Computed values

formula  symmetry  system  theory  remark  result
LaRh₆Si₄  P-6m2  As_Si (8-fold site), 1 out of 12  PBEsol  -  density of states within about 0.4 eV of the Fermi energy 0.368 states/eV per atom
YbPdPt₄  Cmmm  -  LAK  doubtful: it includes the strain energy of another functional's geometry  energy relative to the composition-weighted average of YbPt₅ and YbPd₅ in their P6/mmm forms 9.432 meV atom⁻¹
KSnBr3  Cmcm  (100) surface, 4.3 Å film  HISS  -  VBM depth below vacuum 5.70 eV
UCuAs₂  P4/nmm  Li_Cu, 1 out of 8  MACE-MPA-0 (machine-learned potential)  -  ΔE_sub -0.72 eV
Au7InSn2Sb2  Fmmm  Ag substituting for Au (6-fold site), 1 in 14  MS-PBEl  -  density of states within about 0.4 eV of the Fermi energy 0.432 states/eV per atom
Zr₃Ti₃Sn₂Si  P-62m  -  GAM  -  density of states within about 0.4 eV of the Fermi energy 0.606 states/eV per atom
Au₅Zn₂  C2/c  -  GAM  doubtful: it includes the strain energy of another functional's geometry  ΔHf -0.05 eV/atom
TaMnPt₂  I4/mmm  (100) surface plane, 3.9 Å slab  PBEsol  -  magnetization M 1.03 μB/atom
Mg5AgIn4  P4/mmm  neutral Mg-on-Ag antisite, 40-atom cell  PBEsol  doubtful  density of states within about 0.4 eV of the Fermi energy 0.348 states/eV per atom
ordered Si₀.₅Sn₀.₅  Fmmm  (001) surface plane, H-capped slab of thickness 5.5 Å  PBEsol  -  γ (relative to bulk and molecular H₂) 0.741 J m-2
Pt₂AgS₄  P2/m  As_S (next to 2 Ag and 2 Pt), 1 out of 16  PBEsol  doubtful: the moment doesn't fit the electron count, so bands are partly filled on this k-mesh  calculated highest occupied to lowest unoccupied eigenvalue gap 0.000 eV
GdCuS₂  P2₁/c  (110) surface plane, 9.3 Å slab  PBEsol  -  calculated band gap 1.03 eV
CaTi2O4-type MgAl₂O₄  -  Ge_Mg, 1 out of 6  HISS  -  calculated width of the largest electronic gap close to EF 5.678 eV; calculated highest occupied to lowest unoccupied eigenvalue gap 5.678 eV
Al2S2Se  C2/m  sheet, 2 layers  rVV10  -  VBM depth below vacuum 5.98 eV
Fe₂Co₂Ni  R3m  (11-20) surface plane, 4.9 Å slab  HSE12s  -  density of states within about 0.2 eV of the Fermi energy 0.245 states/eV per atom; spin polarization around the Fermi energy 34.32 %; maximum site-projected spin moment 3.509 μB
alpha-ZrI₂  -  2D slab, N = 2 layers  rVV10  -  electron affinity 3.88 eV
BaAuCu  P-6m2  -  SCAN+rVV10  doubtful  density of states within about 0.4 eV of the Fermi energy 0.392 states/eV per atom
MgY₂  P4/mmm  Ca_Y (13-fold site), 1 out of 16  PBEsol  -  density of states within about 0.4 eV of the Fermi energy 1.247 states/eV per atom
Fe₄Co₅Al₃  Imm2  -  HSE06  -  density of states within about 0.4 eV of the Fermi energy 0.231 states/eV per atom; spin polarization around the Fermi energy 7.33 %; maximum site-projected spin moment 3.224 μB
Zr2NiGe2  C2/m  (001) surface, 8.5 Å film  r2SCAN  -  mean nearest-neighbor separation 2.533 Å; distance between the top and bottom atomic planes of the slab 6.805 Å; minimum nearest-neighbour distance 2.323 Å
KMg4Sb3  P4/mmm  neutral Sb vacancy (8-fold site), 32-atom cell, from the pure elements  PBEsol  doubtful  formation enthalpy 2.79 eV
YNbN₂  Pnma  (010) surface plane, 8.1 Å slab  LDA  -  work function φ 3.57 eV
Rh3In  Pmmn  (100) surface, 4.5 Å film  HSE12  -  density of states within about 0.2 eV of the Fermi energy 0.394 states/eV per atom
Ta₃B₂  P4/mbm  In_Ta (12-fold site), 1 out of 18  HSE06  -  density of states within about 0.4 eV of the Fermi energy 0.230 states/eV per atom